First-principles data

Q: What does HSE06 on r2SCAN geometries give for an In atom (neighbours O at 2.05, 2.06, 2.07, 2.12 and 2.56 Å; nearest metal Ga at 3.07 Å; 2.69 Å from the defect) at interstitial H (charge 0; as H on metal; nearest metals Zn at 1.8 Å, Zn at 1.8 Å, In at 2.7 Å, Ga at 2.9 Å and In at 3.1 Å) in InGaZnO4 in a low-density amorphous state at 4.75 g/cm³ (remark: a learned potential made the glass; the structure isn't a minimum in HSE06; this form is never the stable one in HSE06)?
A: The s-projected atomic spin population (PAW sphere) is -0.002 electrons, the atomic p spin population (PAW sphere) is -0.003 electrons and the nd↑ − nd↓ in the atom's PAW sphere is 0.000 electrons.